formula  space group  system  theory  remark  result
Rb2PdF6  Fm-3m  Li interstitial  r²SCAN with HSE06 band edges  further charges may be stable; Its formation energy is below zero at every Fermi level, so either the crystal takes up this defect in bulk, or a competing phase that would limit it isn't listed  PL band width W(300 K) for hole capture by the 0 state 0.71 eV
CaMg3SiN4  I41/a  Ca on Mg's site, site 16f at 0.01 0.38 0.32  r²SCAN with HSE06 band edges  -  emission FWHM at 300 K for electron capture in charge state +1 0.56 eV